Within GGA-PBEsol, L12 Pt3Ag in Pm-3m (-1% uniaxial strain along [110]) is found to have a Fermi-surface average of vF of 4.324 10⁵ m/s, a strain energy of 0.972 meV per atom and a uniaxial tensile stress (negative in compression) of -2.151 GPa.
L12 Pt3Ti in No. 221 was studied in r²SCAN, where its Fermi-surface average of vF equals 2.656 10⁵ m/s.
PdV in No. 221 was studied in GGA-PBEsol (remark: doubtful), where its Fermi-surface average of vF equals 3.097 10⁵ m/s and its spin polarisation of the electronic states near the Fermi level equals 42.51 %.
RuIrGa2 in No. 123 was studied in LDA (VWN) (remark: doubtful), where its Fermi-surface average of vF equals 5.157 10⁵ m/s.
Within LDA, BiSbAs2 in R3m (remark: doubtful) is found to have a Fermi-surface average of vF of 5.038 10⁵ m/s.
D022 VNi3 was studied in LDA, where its Fermi-surface average of vF equals 2.720 10⁵ m/s.
Within optB86b-vdW, NiAs-type ScTe in P63/mmc (remark: doubtful) is found to have a Fermi-surface average of vF of 2.798 10⁵ m/s.
AuAs in No. 164 was studied in r²SCAN (remark: doubtful), where its Fermi-surface average of vF equals 8.080 10⁵ m/s.
Within OFR2, Zr2MoPd in No. 225 (remark: doubtful) is found to have a Fermi-surface average of vF of 4.147 10⁵ m/s.
Within r²SCAN+rVV10, Ru2RhNi in P2/m is found to have a Fermi-surface average of vF of 3.724 10⁵ m/s, a Drude ħω_p (rms average over x, y and z) of 7.555 eV and a ρ0λ averaged over transport directions of 4.607 10⁻¹⁶ Ω m².
Within GGA-PBEsol, VAg in No. 129 (fixed TiAg cell) (remark: doubtful) is found to have a Fermi-surface average of vF of 2.724 10⁵ m/s.
Within WC, TiZr3 in No. 25 (remark: doubtful) is found to have a Fermi-surface average of vF of 2.482 10⁵ m/s.
Within optB88-vdW, SrZnAg in No. 187 (fixed SrAuAg cell) (remark: doubtful) is found to have a Fermi-surface average of vF of 5.676 10⁵ m/s.
NbZn in No. 11 was studied in HSE (remark: doubtful), where its Fermi-surface average of vF equals 3.732 10⁵ m/s.
Within GGA-PBEsol, InGa2Sn in No. 225 is found to have a Fermi-surface average of vF of 12.95 10⁵ m/s, a Drude ħω_p (rms average over x, y and z) of 10.71 eV and a ρ0λ averaged over transport directions of 6.430 10⁻¹⁶ Ω m².
MoPt2 in No. 139 (fixed TaPt2 cell) was studied in GGA-PBEsol, where its Fermi-surface average of vF equals 2.196 10⁵ m/s, its Drude ħω_p (rms average over x, y and z) equals 2.500 eV, its intraband plasma energy for polarisation parallel to the basal plane equals 2.703 eV, its c-axis Drude plasma frequency equals 2.035 eV, its ρ0λ averaged over transport directions equals 27.86 10⁻¹⁶ Ω m² and its basal-plane ρλ equals 25.25 10⁻¹⁶ Ω m².